{"formula": "Ti₂GeC MAX phase", "xc": "r2SCAN+D3", "energy of formation [eV/atom]": -0.9}
{"formula": "EuVO4", "sg": "I41/amd", "xc": "r2SCANh", "energy of formation [eV/atom]": -3.0}
{"formula": "monoclinic GaTe", "expt.": "formation enthalpy -78.8 kJ/mol (298 K, calorimetry)", "xc": "optB88-vdW", "energy of formation [eV/atom]": -0.3}
{"formula": "Na₂MoO₄", "sg": "Fd-3m", "expt.": "formation enthalpy -1467.7 kJ/mol", "xc": "hybrid DFT (HSE06)", "energy of formation [eV/atom]": -2.1}
{"formula": "Sc₂Al", "sg": "P6₃/mmc", "xc": "HSEsol", "energy of formation [eV/atom]": -0.4}
{"formula": "antifluorite Li₂Te", "sg": "Fm-3m", "expt.": "formation enthalpy -85 kcal/mol (298 K)", "xc": "LAK", "energy of formation [eV/atom]": -1.1}
{"formula": "L21 Cu₂MnAl", "xc": "PBE0", "energy of formation [eV/atom]": -0.2}
{"formula": "Tl₂Ba₂CaCu₂O₈", "sg": "I4/mmm", "xc": "r2SCAN+D3", "energy of formation [eV/atom]": -1.7}